## TaCoGa₅ (P4/mmm)
r2SCAN meta-GGA results
formation energy: -0.13 eV atom⁻¹

## Sr₃Al₂ZrO₉ (P3̄m1)
r2SCAN meta-GGA results
single-crystal elastic constant C11: 280 GPa
single-crystal elastic constant C12: 101 GPa
single-crystal elastic constant C13: 104 GPa
single-crystal elastic constant C33: 273 GPa
single-crystal elastic constant C44: 79.4 GPa
single-crystal elastic constant C14: -5.1 GPa

## Hf₄AlN₂ (Cmcm)
r2SCAN meta-GGA results
formation energy: -1.23 eV atom⁻¹

## La₆Ir₂Pt (P3̄1m)
r2SCAN meta-GGA results
N(EF): 0.76 per eV per atom

## HfTiRh (P4/mmm)
r2SCAN meta-GGA results
N_5d(EF) of Hf in states/(eV·Hf atom): 0.47
N_3d(EF) of Ti in states/(eV·Ti atom): 0.57
N_4d(EF) of Rh in states/(eV·Rh atom): 0.46

## Ca2Rh5Ga2Si (P4/mbm)
r2SCAN meta-GGA results
mean atoms-in-molecules (AIM) charge on Ca: 1.33 e
mean atoms-in-molecules (AIM) charge on Rh: -0.76 e
mean atoms-in-molecules (AIM) charge on Ga: 0.28 e
mean atoms-in-molecules (AIM) charge on Si: 0.60 e

## ZnVO₃ (P1̄)
r2SCAN+U results
TC: 18 K
magnetic ordering temperature in the mean-field approximation: 42 K
Curie–Weiss θ: 42 K
width of the magnon spectrum: 41 meV
spin-wave stiffness constant D: 26 meV Å²
exchange stiffness coefficient: 0.15 pJ/m

## TaNb2Mo2 (Cmcm)
r2SCAN meta-GGA results
density of states at the Fermi energy including spin-orbit interaction: 0.75 per eV per atom

## MnHAsO₄·H₂O (P2₁)
r2SCAN+U+rVV10 results
calculated band-gap energy: 2.61 eV

## Am₃Si₄ (Immm)
r2SCAN meta-GGA results
interband contribution to ε2 at 0.5 eV: 22
interband contribution to ε2 at 0.75 eV: 20
interband contribution to ε2 at 1 eV: 20
interband contribution to ε2 at 1.25 eV: 22
interband contribution to ε2 at 1.5 eV: 18
interband contribution to ε2 at 2 eV: 15

## SrCuNpO₅ (P1̄)
r2SCAN meta-GGA results
electron density-of-states effective mass: 3.5 m_e
conduction band effective density of states Nc at 300 K: 1.6e+20 per cm³
energy separation to the next conduction band of the same spin: 0.24 eV
separation between the spin-up and spin-down conduction band minima: 1.28 eV
mh* (DOS): 25 m_e
hole effective density of states (Nv) at 300 K: 3e+21 per cm³

## K₃CaHg₂F₉ (P3̄m1)
r2SCAN meta-GGA results
calculated band-gap energy: 2.69 eV

## Rb₃Ce₂MgSe₆ (C2/m)
HSE06 hybrid DFT results
magnitude of the largest Ce magnetic moment within atomic spheres: 0.72 μB

## Cs4MnSbCl12 (P4/mmm)
r2SCAN+U+rVV10 results
per-atom electron population of the occupied Sb(5p) states: 2.2
per-atom electron population of the occupied Cl(3p) states: 5.5
occupied Cl 3p band centre relative to the VBM: -2.79 eV

## ScPS4 (P-1)
r2SCAN+rVV10 results
rate of change of the band gap with pressure: -81.6 meV/GPa
calculated ∂Eg/∂(ln V): 1.68 eV
calculated direct band gap deformation potential ∂Eg,dir/∂ln V: 1.72 eV
bulk modulus B: 20.6 GPa

## Pd₂Ag₂Al (I4/mmm)
r2SCAN meta-GGA results
per-atom electron population of the occupied Pd(4d) states: 9.4
Pd 4d-band center vs. EF (occupied states): -3.46 eV
per-atom electron population of the occupied Ag(4d) states: 9.9
Ag 4d-band center vs. EF (occupied states): -4.66 eV
per-atom electron population of the occupied Al(3p) states: 2.2
Al 3p-band center vs. EF (occupied states): -4.33 eV

## YScCr₂O₆ (R3)
r2SCAN+U shifted to the HSE06 gap results
refractive index at 589 nm (E ⊥ c): 2.16
refractive index n in the crystallographic c direction at λ = 589 nm: 2.11

## La3Pd5Ge (Imma)
r2SCAN meta-GGA results
germanium electric field gradient (Vzz): -2.02 ×10²¹ V/m²
Ge-site field-gradient asymmetry parameter: 0.77
absolute value of the nuclear quadrupole coupling constant of germanium: 9.58 MHz
highest pure quadrupole resonance frequency of germanium: 1.52 MHz

## NiPdNbTe₃ (P2₁/m)
r2SCAN+rVV10 results
N_3d(EF) of Ni in states/(eV·Ni atom): 0.79
N_4d(EF) of Pd in states/(eV·Pd atom): 0.20
N_4d(EF) of Nb in states/(eV·Nb atom): 0.54
N_5s(EF) of Te in states/(eV·Te atom): 0.008
N_5p(EF) of Te in states/(eV·Te atom): 0.33

## CaRu2GeAs (I4mm)
r2SCAN meta-GGA results
per-atom electron population of the occupied Ru(4d) states: 7.6
Ru 4d-band center vs. EF (occupied states): -2.29 eV
per-atom electron population of the occupied Ge(4s) states: 1.4
Ge 4s-band center vs. EF (occupied states): -9.08 eV
per-atom electron population of the occupied Ge(4p) states: 2.9
Ge 4p-band center vs. EF (occupied states): -3.53 eV

## Sc₂MgAl₅ (Amm2)
r2SCAN meta-GGA results
single-crystal elastic constant C44: 47.8 GPa
single-crystal elastic constant C55: 64.8 GPa
single-crystal elastic constant C66: 75.7 GPa

## MoNi₂Au (P4/mmm)
r2SCAN meta-GGA results
unscreened plasma frequency: 5.92 eV
RMS Fermi velocity: 5.47 ×10⁵ m/s
ρλ: 8.31 ×10⁻¹⁶ Ω m²
minimum plasma frequency: 5.32 eV
maximum plasma frequency: 6.20 eV
ρλ along the most favorable axis: 7.60 ×10⁻¹⁶ Ω m²

## Sc₄Co₃Zn (P4/mmm)
r2SCAN meta-GGA results
bulk modulus K: 92 GPa

## SnBiP (C2/m)
HSE06 hybrid DFT results
calculated E_gap with SO coupling: 0.00 eV

## VRhGe (Pnma)
r2SCAN meta-GGA results
per-atom electron population of the occupied Ge(4p) states: 3.0
Ge 4p-band center vs. EF (occupied states): -3.83 eV

## EuNpN₃ (Imma)
r2SCAN meta-GGA results
optical reflectivity R at 450 nm: 36 %
optical reflectivity R at 550 nm: 36 %
optical reflectivity R at 633 nm: 34 %
optical reflectivity R at 650 nm: 34 %

## Ag₈Zn₂Al (C2/m)
r2SCAN meta-GGA results
zinc electric field gradient (Vzz): -1.04 ×10²¹ V/m²
Zn-site field-gradient asymmetry parameter: 0.44
absolute value of the nuclear quadrupole coupling constant of zinc: 3.06 MHz
highest pure quadrupole resonance frequency of zinc: 0.886 MHz
aluminum electric field gradient (Vzz): -0.59 ×10²¹ V/m²
Al-site field-gradient asymmetry parameter: 0.51

## Ba₄CeS₆ (R3̄c)
r2SCAN+rVV10 results
mean Bader atomic volume of barium: 27.6 Å³
mean Bader atomic volume of cerium: 17.8 Å³
mean Bader atomic volume of sulfur: 33.0 Å³

## Sr3AlGe3 (C2/m)
r2SCAN meta-GGA results
interband contribution to ε2 at 3 eV: 16
interband contribution to ε2 at 5 eV: 6.1

## cesium tetrafluoroaluminate (CsAlF₄) (I4/mcm)
r2SCAN shifted to the HSE06 gap results
direct absorption onset at α = 1 μm⁻¹: 9.62 eV
calculated absorption edge offset above Eg: 0.25 eV
direct absorption onset at α = 10 μm⁻¹: 10.68 eV
direct absorption coefficient at 589 nm: 0.00 per μm
maximum theoretical PV efficiency for a 0.5-micrometer-thick absorber (direct absorption only): 0.0 %

## CdGa₄As₄S (R3m)
r2SCAN shifted to the HSE06 gap results
static refractive index n(0): 3.10
optical permittivity ε_opt: 9.63
n at 589 nm: 3.52
long-wavelength birefringence: 0.053
optical birefringence at 589 nm: 0.036
direct absorption onset at α = 1 μm⁻¹: 1.35 eV

## NaIn₂PaSe₄ (P2/m)
r2SCAN+rVV10 results
electron density-of-states effective mass: 5.9 m_e
conduction band effective density of states Nc at 300 K: 3.6e+20 per cm³
ΔE to next CB: 0.08 eV
hole effective mass: 0.78 m_e
mh* (DOS): 1.2 m_e
hole effective density of states (Nv) at 300 K: 3.4e+19 per cm³